With r²SCAN, we obtain for Y4Ti3O12 [P-1] an ε_elec from r2SCAN of 4.92.
With r²SCAN, we obtain for hcp yttrium a ρ of 4.38 g/cm³, an energy relative to competing phases of 0 meV atom⁻¹, a cohesive energy (E_coh) of 4.12 eV per atom and a density of states at the Fermi energy of 0.86 per eV per atom. Experiment gives it a density of 4.5 g/cm³ (α, 300 K) and a cohesive energy of 431 kJ/mol (enthalpy of atomization).